{"compound": "ε-FeSi", "system": "+1.6% [001] uniaxial strain", "method": "PBE", "energy relative to the unstrained cell [meV/atom]": 2.578, "uniaxial stress, positive in tension [GPa]": 4.710}
{"compound": "cubic AlB3P4", "space_group": "P-43m, No. 215", "method": "LDA", "volume [Å³ per atom]": 13}